C$_{3}$H$_{3}$BrN$_{2}$S$_{3}$ [P2$_{1}$/m, #11] / HSE06+D3 / S-site bond distance averaged over the first neighbor shell: 1.695 Å
ZnWS$_{4}$ [P2/c, #13] / DFT-PBEsol / S-site bond distance averaged over the first neighbor shell: 2.369 Å
Mg$_{3}$Nb$_{2}$S$_{8}$ [C2/m, #12] / DFT-HSE06 / S-site bond distance averaged over the first neighbor shell: 2.488 Å
C$_{2}$H$_{6}$N$_{4}$S$_{2}$ (2,5-dithiobiurea) [P2$_{1}$/c, #14] / HSE06+D3 / S-site bond distance averaged over the first neighbor shell: 1.674 Å
SrCaLa$_{2}$Ag$_{2}$S$_{6}$ [Pm, #6] / DFT-HSE06 / S-site bond distance averaged over the first neighbor shell: 2.804 Å
ZrV$_{2}$S$_{4}$ [Cm, #8] / DFT-r2SCAN / S-site bond distance averaged over the first neighbor shell: 2.534 Å
Cs2SrSnGeS4 [Cm] / DFT-r2SCAN / S-site bond distance averaged over the first neighbor shell: 2.601 Å